Calculated properties

We ran HSE12s on Cu2CdSiS4 (Pc) and found that its calculated bandgap is 2.83 eV. In the lab, Cu2CdSiS4 (orthorhombic, Pmn21) shows a band gap of 2.45 eV.
When Ga2SiTe (I-42d, tetragonal) is calculated with DFT-LDA, the calculated bandgap is 0.74 eV.
We ran v2-sregTM on Ta2TiCo9 (P-3m1, trigonal) and found that its calculated bandgap is 0.00 eV.
When chalcopyrite ZnSnAs2 (I-42d) (-1% biaxial strain in the (001) plane) is calculated with GW (G0W0@HSE06), the calculated bandgap is 0.79 eV. In experiments on unstrained ZnSnAs2 (I-42d), the band gap is 0.7 eV.